Computed values

CeRu2Si2 (space group I4/mmm) by rev-vdW-DF2 -> net magnetic moment 0.00 μB/atom
Fe2BP3O12 (space group P63/m) by PBE0 -> spin moment of Fe 4.05 μB
monoclinic yttrium trichloride (space group C2/m, monoclinic) by revPBE+D3 -> formation energy -2.44 eV/atom; vs measured: formation enthalpy -935.9 kJ/mol (298 K)
CuV2S4 (space group Fd-3m) by B3LYP -> net magnetic moment 0.44 μB/atom